Within PBE, the (11$\bar{2}$0) face of Li$_2$CdZnP$_2$ in R3m, no. 160 (d$_{slab}$ = 8.4 Å) is found to have a surface formation energy of 0.53 J m⁻².
The (100) face of IrSbS in Pmn2$_1$, no. 31 (d$_{slab}$ = 7.7 Å) was studied in PBE, where its surface formation energy equals 1.31 J m⁻².